Simulation summary

H at the Rh(111)/bilayer graphene coincidence interface, one solute atom in 0.81 nm², cells matched 13:16 at the surfaces, in-plane twist 13.9°, graphene strains -1.6% and -1.6% by rev-vdW-DF2 (remark: the same calculation in r2SCAN missed its lab check; an idealized interface, with no sites tried inside the graphene) => change in Griffith work of interfacial separation per solute atom (Rice-Wang, negative if embrittling), solute on the rhodium fracture surface -0.06 eV
hydroxylated (-111) face of monoclinic-phase ZrO2 with singly coordinated OH at 2.3 nm⁻², bridging OH at 2.3 nm⁻² and molecular H2O at 2.3 nm⁻², band of the rock of OH2 bonded to Zr (mixed with the wag of OH2 bonded to Zr; bend of OH bonded to two Zr; one mode per cell), cell covering 1.3 square nanometres by r2SCAN+rVV10 => proportion of the band due to the named motion 39 %
amorphous In-Zn oxide (In:Zn = 1:5), metal with a share of the trapped electrons at an O vacancy (charge 0) by LAK on r2SCAN geometries (remark: such values missed their lab check, which had only other elements; a learned potential made the glass; some sites may ionize in a larger cell) => absolute value of C_Q(¹¹⁵In), averaged over 5 In-occupied sites 174 MHz, ¹¹⁵In quadrupole coupling e²qQ/h (C_Q), smallest magnitude among 5 sites occupied by In 97 MHz, max abs(C_Q) for ¹¹⁵In over 5 sites where that atom is In 290 MHz, ¹¹⁵In C_Q magnitude std. dev. (1σ, 5 In sites) 81 MHz
unimolecular dissociation pathway GaCl2(OSiH3)⁻ → SiH3O⁻ + GaCl2 in vacuum by ωB97M-V//ωB97X-D3(BJ) (remark: not checked against measurements) => E_diss at 0 K 2.98 eV